Calculated properties

| Compound | Space group | System | Theory | Remark | Result |
|---|---|---|---|---|---|
| Ta2O5 (amorphous) | - | reaction Ta-O + HBr → Ta-Br + H-O of one molecule with one Ta-O bond, at the bond with the lowest transition state found | r2SCAN on r2SCAN+rVV10 geometries | barely checked against measurements; a learned potential made the glass; probably about 0.2 eV too low, to judge by coupled cluster on molecules; the search is unsure in glasses with a metal; the molecule may have easier ways to react; the attacked bond doesn't fully break | activation barrier (from the molecule's lowest state beside the bond) 0.23 eV |
| gaseous NbO(OMe) | - | name: methoxooxoniobium | binary-encounter-Bethe (BEB) theory on G0W0 levels//ωB97X-D3(BJ) | not checked against measurements | peak total electron-impact ionization cross section 12.2 Å²; electron energy at the peak of the ionization cross section 77 eV |
| CH3CHCHC* → CH3CCHC* + H* on the Sc/Si-terminated ScSi(010) surface (lattice constants c < a < b) | - | - | harmonic transition-state theory on r2SCAN+rVV10//rev-vdW-DF2 | the same calculation in rev-vdW-DF2 missed its lab check on barriers | log10 of the forward rate constant in s⁻¹ (200 °C) 5.0; log10 of the forward rate constant in s⁻¹ (300 °C) 6.3; log10 of the forward rate constant in s⁻¹ (400 °C) 7.3; log10 of the backward rate constant in s⁻¹ (300 °C, per site at unit coverages) 4.2 |
| amorphous In-Zn-O with In:Zn = 1:5 | - | Zn atom (bonded to 4 O; 3.97 Å from the defect) at an O vacancy holding one H (charge +1; as H on metal; the missing O was bonded to 4 Zn; nearest metals Zn at 1.9 Å, Zn at 1.9 Å, Zn at 2.1 Å, Zn at 2.6 Å and Zn at 3.2 Å) | LAK on r2SCAN geometries | such values missed their lab check; a learned potential made the glass | quadrupole coupling C_Q of ⁶⁷Zn 20.9 MHz |
| β-SiC | - | point defect Ga_C, charge +1, 2 unpaired electrons, no free-carrier scattering, 1e20 defects/cm³ | PBEsol (partly with r2SCAN force constants) + T-matrix and Boltzmann transport | the same calculation in r2SCAN missed its lab check on dopants that give free carriers; the defect's scattering is probably a little low; leaves out scattering by the defect's spin or reorientation; may not be converged in the phonon mesh; rough, as its electronic state depends on the k-points; sensitive to a small gap between the defect's levels | lattice thermal conductivity at 300 K (free paths limited by boundaries to 20 nm) 25.6 W/(m K); lattice thermal conductivity at 300 K (free paths limited by boundaries to 100 nm) 48.8 W/(m K); lattice thermal conductivity at 300 K (free paths limited by boundaries to 1000 nm) 72.9 W/(m K) |
| OH-terminated amorphous InGaZnO4 (6.9 OH nm⁻²) | - | band of the bend of OH bonded to Ga (2 modes per cell) at the reacting site before the step O-H* + O-SiH2(NHtBu)* → (O)2SiH2* + tBuNH2 (earlier: SiH2(NHtBu)2 binds at O-H and loses NHtBu as tBuNH2), 1.2 nm² cell | rev-vdW-DF2 | such values missed their lab check in r2SCAN+rVV10; one small patch, and a learned potential made the glass | harmonic wavenumber (intensity-weighted mean) 812 cm-1 |
| amorphous phase of In-Ga-Zn-O with 5:1:6 cation stoichiometry | - | Zn atom (bonded to 4 O; 3.15 Å from the defect) at an O vacancy holding one H (charge -1; as H on metal; the missing O was bonded to 2 In and 2 Zn; nearest metals Zn at 1.8 Å, In at 1.9 Å, In at 1.9 Å, Zn at 2.5 Å and Zn at 3.1 Å) | DFT (r2SCAN) | not checked against measurements; a learned potential made the glass; the structure isn't a minimum in HSE06; metals trap two of the electrons, and in HSE06 such forms are almost never as stable as charge +1; without the cell's charged background, about 0.2 eV higher per unit of positive charge; with the core hole its sign may differ | initial-state Zn 1s binding-energy shift (relative to its element's mean in the defect-free film) 0.41 eV; initial-state Zn 1s binding-energy shift (relative to the same atom without the defect) 0.05 eV |
| alpha-quartz SiO2 | - | Cu_i-Hf_Si, charge +2, spin 1/2, about C1 symmetry, nucleus: O with 1 Si at 1.65 Å, 1 Hf at 2.00 Å and 1 Cu at 2.08 Å, 2.08 Å from the atom with the most spin | hybrid DFT (HSE06) | - | isotropic ¹⁷O hyperfine coupling a -33.3 MHz; axial ¹⁷O hyperfine coupling b (A∥ = a + 2b) -10.4 MHz; quadrupole coupling eQVzz/h of ¹⁷O 3.63 MHz; field-gradient asymmetry η 0.73; net spin on the atom (in its Voronoi cell) 0.054 electrons; net s spin on the atom (in its PAW sphere) 0.004 electrons |
| bare Rh(111) | - | ordered monolayer of the phosphonic acid C6H7O3P (R-PO(OH)2 → RPO3H* + ½ H2, R = phenyl), 4.6 molecules per nm², 2 per cell | r2SCAN+rVV10 on rev-vdW-DF2 geometries | not checked against measurements | reaction energy per molecule (from the uncoated surface and the gas, negative if favourable) -2.11 eV; work function of the uncoated surface 5.25 eV |
| (0001) surface of ruthenium, initially bare, with 1.3 nitrogen atoms added per square nanometer | - | recoil ejection of N from the surface, kick along the outward normal to the N atom, which has 3 N-Ru bonds to the surface and is outermost, 0.76 nm² cell at 0 K, one trajectory after a recoil of 6.583 eV | r2SCAN molecular dynamics | - | rise of the N (at 5.9 fs) 0.53 Å; rise of the N (at 13.69 fs) 1.05 Å; rise of the N (at 26.27 fs) 1.57 Å; rise of the N (at 42.99 fs) 2.05 Å; rise of the N (at 65.45 fs) 2.54 Å |
| Si3N4/Al0.25Ga0.75N structure with polar interfaces | - | N vacancy (charge -1; 3.3 Å into the Al0.25Ga0.75N from the interface at the N face (000-1) of Al0.25Ga0.75N; nearest its centre are Ga at 1.8 Å, Ga at 1.9 Å and Ga at 1.9 Å) in a stack | PBEsol on HSE06 geometries | atoms' shifts narrowly missed their lab check; one small model of the interface | initial-state Ga 2p binding-energy shift caused by the defect (one atom 1.8 Å from the defect's centre) 0.02 eV; initial-state Ga 2p binding-energy shift caused by the defect (one atom 1.9 Å from the defect's centre, the lower in value of 2 sorts there) -0.12 eV; initial-state Ga 2p binding-energy shift caused by the defect (one atom 1.9 Å from the defect's centre, the higher in value of 2 sorts there) 0.07 eV; initial-state N 1s binding-energy shift caused by the defect (one atom 2.5 Å from the defect's centre) -1.70 eV; initial-state Al 2p binding-energy shift caused by the defect (one atom 2.7 Å from the defect's centre) -0.69 eV; initial-state N 1s binding-energy shift caused by the defect (one atom 2.9 Å from the defect's centre) -0.14 eV |
| gas-phase ligand exchange between GeH2(CH2CH3)2 and Zn(C2H5)2 to form GeH(CH2CH3)3 and ZnH(C2H5) | - | - | ωB97M-V//ωB97X-D3(BJ) | not checked against measurements | activation enthalpy at 298 K (from separated reactants, singlet path) 128.7 kJ/mol |
| α-GaN | - | V_Ga-Be_Ga, net spin 1 μB at charge +1 and 0 μB at charge 0, in a metastable form at charge 0 | DFT (r2SCAN) | the same atoms are lower as another defect; a lower electronic state was found; such values missed their lab check | relaxation energy (charge +1, from the geometry of charge 0) 0.55 eV; Huang Rhys factor (charge +1, from the geometry of charge 0) 12; effective phonon energy (charge +1, along the +1/0 configuration coordinate) 39 meV; relaxation energy (charge 0, from the geometry of charge +1) 0.57 eV; Huang Rhys factor (charge 0, from the geometry of charge +1) 12; effective phonon energy (charge 0, along the +1/0 configuration coordinate) 41 meV |
| Si2N2O | Cmc2_1, no. 36 | point defect Fe_Si, net spin 3 μB at charge +1 and 4 μB at charge 0 | hybrid DFT (HSE06) | the spin is unsure; such barriers missed their lab check, and real ones can be far lower | classical capture barrier from the configuration-coordinate curves (hole capture at charge 0) 0.08 eV |
| O dangling bond (backed by one Si) with added F near the interface of SiO2 on Si(001) (model 3) | - | 5.4 Å into the amorphous SiO2 from interface 1 | DFT (r2SCAN) | one site in one model; the site was built around H, so may be tight; a lower structure may be missing; the passivant doesn't stay bonded at the defect; the defect moves or rebonds away from this site; not checked against measurements | passivation reaction energy (negative if exothermic) exchanging atoms with F2 molecules (Fermi level at mid-gap of Si) -1.75 eV; passivation reaction energy (negative if exothermic) from HF, releasing 1/2 H2 (Fermi level at mid-gap of Si) 1.06 eV |
| amorphous Ga-Zn-O with Ga:Zn = 1:2 | - | Zn atom (bonded to 4 O; 2.96 Å from the defect) at an O vacancy holding one H (charge -1; as H on metal; the missing O was bonded to 1 Ga and 3 Zn; nearest metals Zn at 1.3 Å, Ga at 1.7 Å, Zn at 2.0 Å, Zn at 2.1 Å and Zn at 3.2 Å) | DFT (r2SCAN) | not checked against measurements; a learned potential made the glass; it may ionize in a larger cell; metals trap two of the electrons, and in HSE06 such forms are almost never as stable as charge +1; without the cell's charged background, about 0.2 eV higher per unit of positive charge; with the core hole its sign may differ | initial-state Zn 1s binding-energy shift (relative to its element's mean in the defect-free film) -0.27 eV; initial-state Zn 1s binding-energy shift (relative to the same atom without the defect) -0.02 eV |
| atomic Cu adsorbed on Al-terminated θ-CuAl2(001) precovered with 5.5 Cu per nm² | - | 1.46 nm² cell | r2SCAN+rVV10//rev-vdW-DF2 | the same calculation in rev-vdW-DF2 missed its lab check on clean surfaces; the surface itself rearranges; an adsorbed state may be short-lived; the layer has a lower arrangement that the search missed | formation energy (against Cu(s)) -0.03 eV; change in adsorption energy from the clean surface (positive if weaker) -0.42 eV |
| BP (F-43m) with Se on 3.12% of the P sites (1.3×10²¹ cm⁻³) | - | periodic array of neutral dopants, at the undoped r2SCAN lattice, no spin-orbit coupling | TASK on r2SCAN geometries | not checked against measurements | number of free electrons per dopant 1 |
| tin-doped HfO2, antipolar orthorhombic phase (Pbca), dopant concentration 6.25% of cation sites | - | clamped to the polar phase's (001) plane at +2% biaxial strain, in its own lowest orientation, one quasi-random Hf30Sn2O64 cell | r2SCAN+rVV10 | not checked against measurements | energy relative to the polar Pca21 film -21.0 meV per formula unit |
| trigonal LiNbO3 | - | point defect In_Nb, in the growth that favours it most, with chemical potentials relative to the elements of -2.98 eV for In and -7.72 eV for Nb | r2SCAN with HSE06 band edges | not checked against measurements | formation energy with Fermi level at valence band top (charge 0) 3.66 eV |
| HfO2/SiO2 on strained Si0.75Ge0.25(001) with the in-plane lattice constant of Si | - | Si atom (bonded to 2 O at 1.61 to 1.89 Å, 1 S at 2.06 Å and 1 Si at 2.35 Å; bonded to the added S; at the Si0.75Ge0.25/SiO2 interface at the channel's upper face) at a Si dangling bond (backed by one Ge, one O and one Si) with added S (charge +1; at the Si0.75Ge0.25/SiO2 interface at the channel's upper face) in a stack | HSE06 ΔSCF | atoms' shifts narrowly missed their lab check; one small model of the interface; the alloy is an ordered stand-in; the defect has rebonded away from its first site; the frozen core made Si's shifts 12% too large in test molecules | core-level Si 2p binding-energy shift (relative to the mean line inside the Si0.75Ge0.25 without the defect) 2.92 eV |
| bare Pt(111) | - | C atom (bonded to O and Mo, and to Pt of the surface; one of 3 alike) of intact adsorbed Mo(CO)6, coverage 0.94 per nm² | PBEsol ΔSCF on r2SCAN+rVV10 geometries | not checked against measurements; at best metastable, as a reacted form is lower | core-level C 1s binding-energy shift (relative to C bonded to O and Mo in gaseous hexacarbonylmolybdenum, after adding the adsorbate-free surface's work function) -1.52 eV |
| hydroxylated m-HfO2(001) slab with 7.6 bridge-bonded OH per nm² of surface | - | O atom (bonded to Ru, and to Hf of the surface) of intact adsorbed RuO4, coverage 0.95 per nm² | HSE06 ΔSCF on r2SCAN+rVV10 geometries | its lab check passed, but had no case like this; less sure, as electrons probably drifted into a level that the hole pulls down | core-level O 1s binding energy (from the vacuum level of the adsorbate-free surface, calibrated to one measured line) 537.21 eV; core-level O 1s binding-energy shift (relative to the substrate's own line) 1.90 eV |
| HCOOH adsorbed on fluorinated monoclinic ZrO2(-111), with 18.0 F per nm² | - | coverage 0.75 per nm², intact | r2SCAN+rVV10 | the surface is metastable, as it has a lower form; a bond of the surface opens | shortest bond from adsorbate O to surface Zr 2.23 Å; shortest hydrogen bond (O-H···F, from the adsorbate's H to the acceptor) 1.59 Å; largest change in C-O bond length on adsorption -0.055 Å; largest change in O-H bond length on adsorption 0.029 Å; largest change in C-H bond length on adsorption -0.006 Å |
| θ-Al2O3 | C2/m, no. 12 | H_i-N_O, charge +1, spin 1/2, on the O site with 3 Al at a mean 1.79 Å, about C1 symmetry, nucleus: H with 1 O at 1.07 Å, part of the defect, 3.15 Å from the atom with the most spin | PBEsol on HSE06 geometries | this charge is never the stable one | isotropic ¹H hyperfine coupling a 0.07 MHz; axial ¹H hyperfine coupling b (A∥ = a + 2b) 2.03 MHz; net spin on the atom (in its Voronoi cell) 0.000 electrons |
| O_i near the a-ZrO2/a-Al2O3 interface | - | 1.2 Å into the amorphous Al2O3 from interface 2, bonded to 1 Al + 1 O + 1 Zr at charge 0, bonded to 2 Al + 1 Zr at charge -2 | DFT (r2SCAN) | one site in one model; a metastable level in HSE06; the same calculation in HSE06 missed its lab check | transition level above valence band of amorphous ZrO2 (0/-1) 1.66 eV |
| c-In2O3 | - | point defect Gd_In, C2-symmetric In site, neutral, 1e20 defects/cm³ | PBEsol (partly with r2SCAN force constants) + T-matrix and Boltzmann transport | the same calculation in r2SCAN missed its lab check | mean phonon-defect scattering rate from the mass change alone (0.5 THz) 0.0024 ns⁻¹; mean phonon-defect scattering rate from the mass change alone (1 THz) 0.041 ns⁻¹; mean phonon-defect scattering rate from the mass change alone (1.5 THz) 0.24 ns⁻¹; mean phonon-defect scattering rate from the mass change alone (2 THz) 1.1 ns⁻¹; mean phonon-defect scattering rate from the mass change alone (3 THz) 8.6 ns⁻¹; mean phonon-defect scattering rate from the mass change alone (4 THz) 12 ns⁻¹ |
| W(110) (clean surface) | - | Si atom (bonded to N and 3 C) of intact adsorbed SiMe3(NEt2), coverage 0.88 per nm² | r2SCAN ΔSCF on r2SCAN+rVV10 geometries | its lab check passed, but had no case like this; the hole is probably overscreened in this small cell | core-level Si 2p3/2 binding energy (from the Fermi level, calibrated to one measured line) 101.27 eV |
| zinc-blende GaP | F-43m, no. 216 | point defect Hg_Ga, charge 0, spin 1/2, about Cs symmetry, nucleus: P with 4 Ga at 2.35 to 2.37 Å, 3.76 Å from the atom with the most spin | hybrid DFT (HSE06) | probably depends on the cell's size; sensitive to the k-mesh | net spin on the atom (in its Voronoi cell) 0.030 electrons; net s spin on the atom (in its PAW sphere) 0.001 electrons; net p spin on the atom (in its PAW sphere) 0.020 electrons |
| bond cleavage in adsorbed CHNH2 yielding CNH2* + H* on the Mo/Si termination of tetragonal MoSi2(110) | - | - | optB88-vdW//rev-vdW-DF2 | the same calculation in rev-vdW-DF2 missed its lab check | activation barrier from the adsorbed reactant 0.51 eV |
| Ru at the Mo(110)/TiN(111) coincidence interface with N-terminated TiN | - | one solute atom per 0.98 nm², matched at 14:13 surface cells, rotated by 0.8°, TiN strained by 0.2% and -2.7% | DFT (PBEsol) | not checked against measurements; an idealized interface, with no sites tried inside the TiN | segregation energy from a substitutional site in bulk Mo (negative if bound) (most stable site) -0.58 eV |
| Pd2Al3 | P-3m1, no. 164 | N at a vacancy of Pd near Pd on Al's site, replacing one 2d Al atom | RPBE | not checked against measurements | formation energy relative to that of interstitial N next to a vacancy of Al, vacancy on the 2d Al site, in a hole beside the vacant site -0.59 eV |